Simulation summary

Crystal & Space group & System & Theory & Remark & Result \\
\hline
PtCaGeSi2 & No. 42 & - & HISS & - & mean atomic volume 18.1 Å^3/atom \\
ZnPtLa2 & No. 38 & - & LDA (VWN) & - & DOS near E_F (about ±0.2 eV) 0.973 states/eV per atom; avg. Fermi velocity v_F 2.625 10⁵ m/s \\
Rh3InSr2O8 & No. 160 & - & PBEsol & doubtful & relative permittivity ε_r (electronic contribution, averaged over directions) 6.287; orientationally averaged refractive index in the long-wavelength limit 2.507 \\
ordered In0.5Al0.5Te & No. 166 & - & HSE06 & doubtful: it includes the strain energy of another functional's geometry & enthalpy of formation -0.35 eV atom⁻¹ \\
GaIn2N2As & No. 156 & +4.5% shear strain between [1-100] and [11-20] & TASK & - & DOS near E_F (about ±0.2 eV) 0.055 states/eV per atom \\
ZrGeSb & No. 129 & +2% uniaxial strain along [001] & HISS & without LO-TO splitting & highest Γ-point phonon frequency 213 cm-1 \\
In2Y2Se3S3 & No. 1 & - & r²SCAN+D3(BJ) & - & electron effective mass 0.38 m_e \\
MgRb2CsBr5 & No. 71 & +1.5% biaxial strain in the (100) plane & DD-r²SCANH+SOC & - & computed bandgap 6.79 eV \\